DFT results

## 4H-silicon carbide (P6$_3$mc), defect pair of Si-site P and an interstitial O atom (P$_\text{Si}$–O$_\text{i}$), most stable geometry for each charge state
HSE06 results
remark: not checked against measurements
lowest principal elastic dipole moment at charge +1 and E$_F$ = E$_v$ (positive sign: defect expands the lattice): 0.7 eV
intermediate principal value of the force dipole tensor (elastic dipole, positive for dilation of the crystal) in the +1 charge state, E$_F$ at the valence band top: 5.8 eV
largest eigenvalue of the defect force-dipole tensor at charge +1, with the Fermi level at the valence band edge (positive when the defect expands the lattice): 24.2 eV

## amorphous InGaZnO$_4$, O atom (bonded to 3 Ga; 2.98 Å from the defect) at interstitial H (charge -1; as a hydroxyl; nearest metals Ga at 2.4 Å, Ga at 2.5 Å, Zn at 2.8 Å, Ga at 2.9 Å and Ga at 3.1 Å)
LAK on r²SCAN geometries results
remark: such values missed their lab check; a learned potential made the glass; metals trap two of the electrons, and in HSE06 such forms are almost never as stable as charge +1
electric quadrupole coupling constant C_Q of the O-17 nucleus: 4.47 MHz

## two-atom system of uncharged F and Al in free space, CM-frame energies, classical scattering off the repulsive wall of the lowest electronic state found
scalar-relativistic ωB97M-V results
remark: not checked against measurements
transport cross-section σ$_{tr}$ at E = 100 eV: 2.11 Å²
transport cross-section σ$_{tr}$ at E = 300 eV: 1.10 Å²
transport cross-section σ$_{tr}$ at E = 1000 eV: 0.454 Å²
transport cross-section σ$_{tr}$ at E = 3000 eV: 0.181 Å²

## amorphous In-Ga-Zn oxide (In:Ga:Zn = 1:1:4), O atom (bonded to 1 Ga and 3 Zn; 3.64 Å from the defect) at an O vacancy (charge +2; the missing O was bonded to 1 Ga and 3 Zn; nearest metals Zn at 2.2 Å, Zn at 2.4 Å, Ga at 2.4 Å, Zn at 2.6 Å and Ga at 3.1 Å)
r²SCAN results
remark: such values missed their lab check; a learned potential made the glass
electric quadrupole coupling constant C_Q of the O-17 nucleus: 1.67 MHz
quadrupolar asymmetry: 0.61

## Si(SiH$_3$)(CH$_3$)(OH)-SiH$_3$(aq), before reaction begins at the bond denoted by the dash
ωB97M-V/SMD//B3LYP-D4 results
Si–Si(leaving group) Wiberg bond index: 0.94
intrinsic atomic orbital (IAO) charge on the Si center: 0.92 e
net atomic charge of the leaving Si from IAO population analysis: 0.33 e
ε$_{HOMO}$: -9.050 eV
lowest virtual orbital energy ε$_L$ (possibly a diffuse state): 0.894 eV

## AlEt3 adsorbed on amorphous Si3N4 with 4.3 NH2 and 4.3 NH per nm², non-dissociative adsorption, θ = 0.86 nm⁻²
r²SCAN+rVV10 results
remark: not checked against measurements; one small patch, and a learned potential made the glass; counts from the monomer, though the vapour can be largely dimers; the surface is metastable, as it has a lower form
binding energy to the surface (negative if bound): -1.79 eV

## pseudomorphic Os film on the bare TaC(100) surface
RPBE results
remark: the same calculation in r2SCAN+rVV10 missed its lab check on wetting
ΔE$_f$ (ML 1) per atom vs. unstrained bulk metal, negative for wetting: 1.70 eV
per-atom energy of added monolayer 2 with the unstrained bulk metal as zero: 0.41 eV
per-atom energy of added monolayer 3 with the unstrained bulk metal as zero: 0.72 eV
Δγ = (E$_{ML}$/sub − E$_{sub}$ − N E$_{bulk}$)/A: 2.75 J/m^2
binding energy per atom of the first monolayer relative to free atoms (positive = bound): 5.89 eV

## the aqueous oxidation of the Si-Si bond of Si(OSiH3)3-SiH3 (a cluster model of silicon under its native oxide) by H2O2, 3 further explicit waters, etchant at 1 mol/L, an alternative to the lowest path found, multistep oxidation
r²SCAN-D4/SMD//B3LYP-D4 results
remark: this method missed its lab check
Δ‡G at 25 °C (greatest increase from the reactants or any preceding local minimum): 67.5 kJ mol⁻¹

## a-HfO$_2$ (6.7 OH/nm²), reaction O-H* + Hf(NMe2)4 → O-Hf(NMe2)3* + HNMe2 (Hf(NMe2)4 = tetrakis(dimethylamido)hafnium) at a full inhibitor layer of hexafluoroacetylacetone (enol) (bound by Hhfac + OH* → C5HO2F6* + H2O; 2.5 per nm²), 10 Pa gas pressure, 1.19 nm² cell
transition-state theory on r²SCAN+rVV10 results
remark: not checked against measurements; a surface atom is drawn up, over an unknown barrier; an unconfirmed saddle; one patch of a glass that a learned potential made; with estimated vibrations
Arrhenius activation energy referenced to the adsorbed state at 250 °C: 2.08 eV
log10 of the pre-exponential factor for the reaction from the adsorbed state in s⁻¹ at 250 °C: 9.9
log10 of the forward rate constant from the adsorbed state (s⁻¹) at 250 °C: -10.1
decadic logarithm of the reverse reaction rate constant, k in s⁻¹, at 250 °C: 8.8
log10 of the reactive sticking probability at 250 °C: -23.8

## chlorine-passivated silicon (001) surface with 2×1 periodicity, reaction GeH4(g) + Cl* → GeH3* + HCl(g) (exchange with a surface group; the two bonds swap partners) at a surface Si atom, 2.36 nm² surface cell
transition-state theory on ωB97M-V//r²SCAN+rVV10 results
remark: not checked against measurements
log10 of the number of barrier crossings per second per free site from the gas at 1 Torr, 400 °C: -10.6
log10 of the number of barrier crossings per second per free site from the gas at 1 Torr, 600 °C: -7.4
log10 of the number of barrier crossings per second per free site from the gas at 1 Torr, 800 °C: -5.4
log10 of the number of barrier crossings per second per free site from the gas at 1 Torr, 1000 °C: -3.9

## Ti in place of Al at the 180° domain wall on (21-30) in wurtzite AlN, an IDB* with a kink every 2½ cells, whose step moves those kinks, charge +1, one defect per 82 Å² of wall
r²SCAN on r²SCAN+rVV10 geometries results
remark: not checked against measurements
total barrier to moving the same area of domain wall with no defect present: 1.027 eV

## 5-atom aluminum nucleus on the clean GaAs(110) surface, no reaction with the surface
r²SCAN+rVV10 results
remark: this method missed its lab check; the flat form isn't level
energy of the heaped or upright form less the flat-lying form: 0.74 eV

## gas-phase reaction Al(CH3)2I → Al(CH3) + CH3I
ωB97M-V//PBE0-D3(BJ) results
remark: not checked against measurements
molar enthalpy of reaction at 298 K: 311.7 kJ mol⁻¹

## orthorhombic Rh$_2$Si (Pnma), (011) surface plane, outer planes as cut: Rh2/Rh2/Rh2/Rh2 at depths of 0.0/0.9/1.3/2.2 Å, axes: 5.5 × 3.9 × 7.4 Å
optB88-vdW//rev-vdW-DF2 results
remark: not checked against measurements
surface energy per unit area (at mid-range chemical potentials): 3.09 J/m^2

## corundum (alumina), interstitial Ag atom (Ag$_\text{i}$)
DD-RSH-CAM results
d$_{NN}$(Ag–O) at q = -1: 2.20 Å

## aqueous oxidation of the Si-Si bond of SiH-Si under the dimer of a nine-atom cage cut from Si(100) and capped with H (a cluster model of silicon) by peracetic acid, etchant conc. 1 M, single-step oxidation, 3 added explicit H₂O
PBE0-D3(BJ)/SMD//B3LYP-D4 results
remark: this method missed its lab check; the change with temperature is unreliable
log10 of the reaction rate per bond in 1/s from the Eyring equation at 80 °C with 1 M etchant: -3.6